HSE06 on r²SCAN geometries gives an O atom (bonded to 2 In and 1 Ga; 2.34 Å from the defect) at interstitial H (charge +1; as a hydroxyl; nearest metals In at 2.5 Å, In at 2.6 Å, In at 2.7 Å, Zn at 2.9 Å and Ga at 3.2 Å) in amorphous InGaZnO4 of low density (4.75 g/cm³) (remark: such values missed their lab check; a learned potential made the glass) a ¹⁷O QCC (C_Q) of 5.19 MHz.
LAK on r²SCAN geometries gives an O atom (bonded to 3 In and 1 Zn; 3.05 Å from the defect) at interstitial H (charge +1; as a hydroxyl; nearest metals Zn at 2.5 Å, In at 2.6 Å, In at 2.7 Å, In at 2.9 Å and In at 3.2 Å) in a-InGaZnO (In:Ga:Zn = 2:1:1) (remark: such values missed their lab check; a learned potential made the glass) a ¹⁷O QCC (C_Q) of -2.18 MHz.
HSE06 on r²SCAN geometries predicts that an O atom (bonded to 2 In and 2 Zn; 3.80 Å from the defect) at an O vacancy holding two H (charge 0; as two H on metals; the missing O was bonded to 1 In and 3 Zn; nearest metals Zn at 1.9 Å, Zn at 1.9 Å, In at 2.1 Å, Zn at 2.2 Å and In at 3.6 Å) in a-InGaZnO (In:Ga:Zn = 5:1:6) (remark: such values missed their lab check; a learned potential made the glass) has a ¹⁷O QCC (C_Q) of -3.45 MHz.
HSE06 on r²SCAN geometries gives an O atom (bonded to 3 Ga; 3.07 Å from the defect) at interstitial H (charge -1; as a hydroxyl; nearest metals Ga at 2.4 Å, Ga at 2.5 Å, Ga at 2.5 Å, Ga at 2.8 Å and In at 2.9 Å) in indium gallium oxide (amorphous, 1 In per 1 Ga) (remark: such values missed their lab check; a learned potential made the glass; it may ionize in a larger cell; metals trap two of the electrons, and in HSE06 such forms are almost never as stable as charge +1; includes a lasting rearrangement of the glass) a ¹⁷O QCC (C_Q) of 4.63 MHz.
r²SCAN with semicore states predicts that an O atom (bonded to 3 In and 1 Ga at 1.90 to 2.30 Å) in indium gallium oxide (amorphous, 3 In per 1 Ga) (non-defective cell, melt-quench realization 2) (remark: such values missed their lab check; a learned potential made the glass; the sign means little, as η is near 1) has a ¹⁷O QCC (C_Q) of -2.01 MHz.